Nb2GaC (R-3m) by DFT (r2SCAN) → density of electronic states g(E) within roughly 0.2 eV on either side of the Fermi level 0.433 states/eV per atom, Fermi velocity averaged over the Fermi surface 5.042 10⁵ m/s, Drude plasma energy ħω_p averaged over directions 4.970 eV, unscreened plasma energy in the basal plane 4.994 eV, ħω_p,c 4.919 eV, ρ × λ (directional average) 11.95 10⁻¹⁶ Ω m²